According to DFT-LDA, TiNiGeSi [Pmn2_1] has a calculated band gap of 0.0 eV. According to PBEsol+U, a Mn-for-Zn substitution in MgZn2O3 [Imm2] (dopant: Mn, 10%) has a net μ_spin per cell of 5 μ_B and a highest spin magnetic moment among all atomic sites of 4.539 μ_B. At the r2SCAN+D3(BJ) level, ordered NbS0.5Se1.5 [P3m1] (remark: doubtful) shows an electronic density of states near the Fermi level (within about 0.4 eV) of 0.686 states/eV per atom. According to DFT (PBEsol), the (001) surface of Hg2P3Cl [C2/c] (7.5 Å film) has an electron affinity (EA) of 5.2 eV. According to DFT (PBE), HfTiGe2Si2 [F222] has an enthalpy of formation of -0.4 eV/atom. At the PBE+D3(BJ) level, an As-for-S substitution (site 3 of 4) in WSSe [P3m1] (substitution level 1/12) shows a lattice constant a of 3.224 Å, a c of 24.70 Å, an average distance from the impurity site to the 3 nearest atoms of 2.545 Å and a ΔV/V (per-atom volumes) of -0.113 %. At the MS2 level, MnBi(11-20) surface [P6_3/mmc] (4.2 Å slab) shows a magnetization M of 1.8 μB per atom. According to DFT (PBE), half-Heusler TiNiSi(110) surface (7.9 Å slab) has a surface formation energy of 2.3 J/m^2. According to revPBE, a Sb-for-S substitution (site 1 of 3) in ZnS [R3m] (substitution level 1/12) (remark: doubtful: the moment doesn't fit the electron count, so bands are partly filled on this k-mesh) has a net μ_spin per cell of 0.556 μ_B and a highest spin magnetic moment among all atomic sites of 0.097 μ_B. According to PET-OMAD-S (machine-learned potential), the (110) surface of chalcopyrite CuInSe2 [I-42d] (6.1 Å film) has a surface formation energy of 0.4 J/m^2. At the PET-MAD-S 1.6 (machine-learned potential) level, ZrPtGe2 [Pmn2_1] shows a V/N of 18 Å³ per atom. At the PBE+D3(BJ) level, the neutral S self-interstitial in antifluorite Na2S [Fm-3m] (in the sulfur-rich limit, using a cell of 48 atoms) (remark: doubtful: it includes the strain energy of another functional's geometry) shows an E_f of 0.6 eV.